Simulation summary

crystal; symmetry; case; method; remark; result
NaBaIrH6; F-43m; Ru substituting for Ir, 1 in 4; LAK; doubtful: it includes the strain energy of another functional's geometry; substitution energy 2.79 eV
ScNi₄As₂; P4₂/mnm, no. 136; neutral V_As, 28-atom host supercell, chemical potentials taken from the elemental phases; r²SCAN; -; defect formation energy 2.98 eV
RbBeCl3; Cmc21; neutral F interstitial, 30-atom cell, from the pure elements; HSE06; doubtful: it includes the strain energy of another functional's geometry; defect formation energy -1.06 eV
Ga₆NP₂As₃; C2, no. 5; neutral Asᵢ, 36-atom host supercell, chemical potentials taken from the elemental phases; r²SCAN; doubtful: it includes the strain energy of another functional's geometry; defect formation energy 3.39 eV
galena (PbS); Fm-3m; I substituting for S, 1 in 16; r²SCAN; doubtful; substitution energy 1.14 eV
SrAu₄ZnIn; -; (100)-cut slab, film thickness ~7 Å; GGA-PBEsol; -; vacuum work function 4.35 eV
CuGaTi₂O₆; R3, no. 146; Pd_Cu, 1 out of 4; LAK; -; "total spin moment per cell 1 μB; max. atomic spin moment ms 0.869 μB"
Y₃Au₂Ag₃(101̄0); P6̄2m, no. 189; thickness t = 19.1 Å; r²SCAN; -; near-Fermi-level density of states (DOS, window half-width ≈ 0.2 eV) 0.647 states/eV per atom
TiSn2PtSe8; P3m1; neutral Se vacancy (site 7 of 8), 36-atom cell, from the pure elements; rVV10; -; defect formation energy 0.97 eV
RuNiAl12; Amm2; -; optB88-vdW; -; near-Fermi-level density of states (DOS, window half-width ≈ 0.4 eV) 0.407 states/eV per atom
ZnSnAsSb; Cc, no. 9; -; LDA; doubtful: the k-points may have missed a band edge, or a crossing of bands; computed energy of the lowest unoccupied state relative to the highest occupied state 0.113 eV
V₃WCr(001); C2/m, no. 12; thickness t = 11.7 Å; GGA-PBEsol; -; vacuum work function 3.86 eV